Calculated properties

low-density a-InGaZnO4 (ρ = 4.75 g/cm³), O atom (bonded to 1 Ga and 3 Zn; to 1 Ga and 2 Zn without the defect; 3.78 Å from the defect) at interstitial H (charge -1; as a hydroxyl; nearest metals Zn at 2.5 Å, In at 2.9 Å, Ga at 3.3 Å, Ga at 3.4 Å and Zn at 3.6 Å) by HSE06 on r2SCAN geometries (remark: such values missed their lab check; a learned potential made the glass; it may ionize in a larger cell; metals trap two of the electrons, and in HSE06 such forms are almost never as stable as charge +1) → quadrupole coupling C_Q of ¹⁷O -3.37 MHz